MoRh2 (P63/mmc): theory against experiment

### Band gap
| source | value | notes |
|---|---|---|
| expt. | 0 eV | ε, hexagonal, a metal, no gap |
| DFT (PBEsol) | 0.00 eV | calculated |
| DFT (r2SCAN) | 0.00 eV | calculated |
| r2SCAN+rVV10 | 0.00 eV | calculated |
| hybrid DFT (HSE06) | 0.00 eV | calculated |
| DFT-LDA | 0.00 eV | calculated |
| N12 | 0.00 eV | calculated |